[r2SCAN meta-GGA] In3 Ir2 Zr3 (P-62m): mean Zr Bader volume = 14.2 Å3, mean Ir Bader volume = 24.4 Å3, mean In Bader volume = 23.3 Å3
[r2SCAN meta-GGA] Ce3 Pb1 Sn6 (Cmmm): mean Ce Bader volume = 22.8 Å3, mean Pb Bader volume = 27.9 Å3, mean Sn Bader volume = 30.5 Å3
[r²SCAN+rVV10] Ba2 Cu1 S5 Zr1 (Cmc2_1): mean Ba Bader volume = 25.1 Å3, mean Cu Bader volume = 13.3 Å3, mean Zr Bader volume = 12.8 Å3, mean S Bader volume = 28.4 Å3
[r2SCAN meta-GGA] Ba2SrCaAu (P4/mmm): mean Ba Bader volume = 41.6 Å3, mean Sr Bader volume = 71.4 Å3, mean Ca Bader volume = 38.7 Å3, mean Au Bader volume = 55.8 Å3
[r2SCAN meta-GGA] Au1 In1 Ti1 (P6_3/mmc): mean Ti Bader volume = 11.1 Å3, mean Au Bader volume = 25.0 Å3, mean In Bader volume = 19.4 Å3
[r2SCAN meta-GGA] Zr2CN (C2/c): mean Zr Bader volume = 11.4 Å3, mean C Bader volume = 14.3 Å3, mean N Bader volume = 13.1 Å3
[r2SCAN meta-GGA] S2 Sc6 Se1 Te3 (C2/m): mean Sc Bader volume = 11.8 Å3, mean Te Bader volume = 36.3 Å3, mean Se Bader volume = 29.4 Å3, mean S Bader volume = 26.2 Å3
[r2SCAN meta-GGA] Au1 Mo4 V5 (P4/mmm): mean V Bader volume = 10.8 Å3, mean Mo Bader volume = 17.9 Å3, mean Au Bader volume = 21.1 Å3
[r2SCAN meta-GGA] Rh1 Ru1 V1 (P6_3/mmc): mean V Bader volume = 9.0 Å3, mean Ru Bader volume = 15.5 Å3, mean Rh Bader volume = 15.9 Å3
[r2SCAN meta-GGA] Ba2(HF)3(AsF6)(BF4)2F (P63/mmc): mean Ba Bader volume = 23.4 Å3, mean B Bader volume = 1.0 Å3, mean As Bader volume = 5.0 Å3, mean H Bader volume = 0.9 Å3, mean F Bader volume = 16.0 Å3
[r2SCAN meta-GGA] Ag3 Y3 Zn8 (Immm): mean Y Bader volume = 16.4 Å3, mean Ag Bader volume = 20.8 Å3, mean Zn Bader volume = 17.9 Å3
[r2SCAN meta-GGA] Ba3Ni7B2 (R-3m): mean Ba Bader volume = 21.9 Å3, mean Ni Bader volume = 14.9 Å3, mean B Bader volume = 8.6 Å3